Calculated properties

compound  space group  case  theory  remark  result
Ge1 N2  Pa-3  on the lattice of SiN2  r2SCAN meta-GGA  without LO-TO splitting  top zone-centre optical mode 1169 cm^-1
In2S2Se  I41md  -  r2SCAN meta-GGA  doubtful  directionally averaged hole effective mass (harmonic mean) 0.903 m_0